Simulation summary

InGaZnO4 quenched into the amorphous state at 3 K ps⁻¹, O atom (neighbours Ga at 1.86 Å (which has 4 O), Ga at 1.86 Å (5 O), Zn at 1.93 Å (4 O)), defect-free, melt-quenched sample 6 by DFT-r2SCAN (remark: not checked against measurements; a learned potential made the glass) => initial-state ΔBE(O 1s) vs. the O mean in the defect-free film -0.11 eV
amorphous In-Ga-Zn oxide (In:Ga:Zn = 1:4:1), O atom (of a hydroxyl; neighbours Ga at 1.95 Å (which has 4 O), Zn at 2.23 Å (5 O), In at 2.42 Å (5 O); H at 0.984 Å; 0.98 Å from the defect) at an O vacancy holding two H (charge +2; as one H on metal and a hydroxyl; the missing O was bonded to 1 In, 1 Ga and 1 Zn; nearest metals Ga at 2.0 Å, In at 2.2 Å, Zn at 2.2 Å, Ga at 3.2 Å and Ga at 3.8 Å) by DFT-r2SCAN (remark: not checked against measurements; a learned potential made the glass; without the cell's charged background, about 0.2 eV higher per unit of positive charge; with the core hole its sign may differ) => initial-state ΔBE(O 1s) vs. the O mean in the defect-free film 1.05 eV, O 1s BE shift (initial state only, same atom, defective minus pristine) 1.35 eV